Simulation summary

PBEsol gives HfNb<sub>5</sub>N<sub>6</sub> in P-6m2, #187 (-1.2% uniaxial strain along [11-20]) a mean transverse strain of 0.293 %. r2SCAN gives InGaSe<sub>3</sub> in C2/m, #12 a formation energy of -0.54 eV/atom. r²SCAN+D3(BJ) predicts that Ga<sub>3</sub>PAs<sub>2</sub> in P3m1, #156 (P3m1 order with 17% unlike pairs) (remark: doubtful: it includes the strain energy of another functional's geometry) has a formation energy of -0.45 eV/atom. PBEsol gives Hf<sub>3</sub>VO<sub>8</sub> in C2/m, #12 (+3% uniaxial strain along [010], other dimensions held) a mean distance to the nearest neighbour of 2.012 Å, a shortest distance from Hf to its first shell of neighbours of 2.063 Å and a longest distance from Hf to its first shell of neighbours of 2.139 Å.